1. Ba8 O48 Pt7 Te8 Zr1 (space group P312, no. 149): r²SCANh calculated bandgap 3.60 eV
2. Bi5 Nb1 O15 Ti1 W1 (space group C2, no. 5): hybrid DFT (HSE06) calculated minimum vertical gap between the valence and conduction bands 3.20 eV, calculated electronic band gap Eg with SOC included 3.01 eV
3. La3AgSn3 (space group Cmcm), (010) surface: DFT (r2SCAN) E_vac − EF 2.93 eV
4. ordered Hg0.5Cd0.5Te0.5S0.5 (space group I212121, no. 24): r²SCAN+rVV10 bulk elastic modulus 51 GPa
5. ordered Ba0.125Sr1.875NbO3N (space group Cm, no. 8): DFT (r2SCAN) density ρ 5.36 g cm⁻³, energy above the lowest-energy combination of other phases 3 meV per atom, cohesion energy 6.02 eV/atom
6. ScCoC2 (space group P4/nmm): r²SCAN+rVV10 net magnetization 0.00 Bohr magnetons per atom
7. Be1 Ge2 N4 Zn1 (space group I-4, no. 82), point defect Au_Ge: the study of a defect (r²SCAN, against HSE06's band edges) defect formation enthalpy at mid-gap EF under the growth conditions most favourable to the defect 6.66 eV, defect formation energy E_f (most stable site, EF at mid-gap, growth conditions favoring the defect) 6.66 eV
8. Li2Co3NbO8 (space group P4332), neutral O vacancy, O-rich: r²SCAN+rVV10 defect formation enthalpy ΔHf 4.21 eV
9. Al15 As8 Au1 Bi8 (space group C2, no. 5): hybrid DFT (HSE06) calculated bandgap 0.00 eV
10. Hg2 Mg1 Pd5 (space group Cmmm, no. 65): DFT (r2SCAN) ΔHf -0.36 eV/atom
11. P1 Sb1 Sn1 Zn1 (space group Cc, no. 9): the study of doping limits (r²SCAN+rVV10, against HSE06's band edges) upper limit of the Fermi level under n-type doping, measured down from the CBM 0.27 eV, E_pin(p-type) − E_VBM -0.31 eV, min(n-type doping limit below CBM, p-type doping limit above VBM) -0.31 eV
12. O6 Sb1 Ta1 Ti1 (space group Cc, no. 9): hybrid DFT (HSE06) calculated bandgap 3.74 eV
13. rhombohedral As2Te3, point defect O_i: the study of a defect (r²SCAN+rVV10, against HSE06's band edges) defect formation enthalpy at mid-gap EF under the growth conditions most favourable to the defect 1.28 eV, interstitial E_f at EF = Eg/2 (elemental chemical potential) -0.88 eV
14. Bi1 Li3 O5 Si1 (space group Pna21, no. 33): DFT (r2SCAN) calculated minimum vertical gap between the valence and conduction bands 3.80 eV
15. C1 N3 Y8 (space group R-3m, no. 166), compare: mixture: DFT-LDA volume in the local-density approximation 20.15 Å^3/atom, LDA-calculated formation enthalpy ΔHf at 0 K -1.091 eV/atom, maximum local magnetic moment (LDA) 0.00 μ_B
16. Br9 K2 Nb3 (space group C2/m, no. 12), (021) surface plane: r²SCAN+rVV10 E_surf 0.24 J/m2
17. CuAu-ordered In0.5Ga0.5P: G0W0@r²SCAN one-shot GW band gap 1.90 eV [expt.: In0.5Ga0.5P (alloy, F-43m): band gap = 1.9 eV (298 K, direct, random alloy (disordered Ga/In))]
18. Sc4P3Te (space group R-3m): DFT (r2SCAN) G 64 GPa, E-modulus 156 GPa
19. ordered BeCd0.875Zn0.125Sn2P4 (space group P-4, no. 81): r²SCANh calculated electronic band gap Eg with SOC included 1.69 eV, density ρ 4.45 g cm⁻³, energy above the lowest-energy combination of other phases 28 meV per atom
20. Al31 Bi16 Ni1 P16 (space group C2, no. 5): r²SCAN+rVV10 density ρ 4.87 g cm⁻³, energy above the lowest-energy combination of other phases 118 meV per atom, cohesion energy 3.68 eV/atom
21. In1 Nb1 O3 (space group C2/m, no. 12): hybrid DFT (HSE06) net magnetization 0.00 Bohr magnetons per atom
22. Cd1 Hg1 O1 Se1 (space group Pca21, no. 29): hybrid DFT (HSE06) calculated bandgap 0.25 eV
23. InF (space group Pbcm), interstitial Br: the study of a defect in HSE06 (in r²SCAN+rVV10's lattice) HSE06 donor charge transition level below the conduction band minimum 0.23 eV, HSE06 acceptor ionisation energy of the defect, measured from the top of the valence band 0.66 eV, HSE06 energy separation between the deepest defect level and the nearest band edge 0.23 eV
24. Au3 Cs2 K5 (space group Cmc21, no. 36): DFT (r2SCAN) density ρ 3.82 g cm⁻³, energy above the lowest-energy combination of other phases 43 meV per atom, cohesion energy 1.77 eV/atom, DOS at EF 0.61 per eV per atom